## bixbyite In2O3 (space group Ia-3), Li on In's site, charge -1, spin 1/2, on the In site with 6 O at a mean 2.19 Å, about C1 symmetry, nucleus: In with 6 O at 2.09 to 2.28 Å, 2.28 Å from the atom with the most spin
DD-PBE0 on HSE06 geometries results
remark: this charge is never the stable one
quadrupole coupling eQVzz/h of ¹¹⁵In: 183 MHz
net spin on the atom (in its Voronoi cell): -0.005 electrons